Calculated properties

Formula	System	Method	Remark	Gallium-71 quadrupolar coupling C_Q [MHz]
non-crystalline In–Ga–Zn oxide with [In]:[Ga]:[Zn] = 1:4:1	Ga atom (bonded to 4 O; 3.57 Å from the defect) at interstitial H (charge +1; as a hydroxyl; nearest metals Ga at 2.3 Å, In at 2.8 Å, Ga at 3.0 Å, Zn at 3.1 Å and Ga at 3.2 Å)	HSE06 on r2SCAN geometries	such values missed their lab check; a learned potential made the glass; includes a lasting rearrangement of the glass	17.3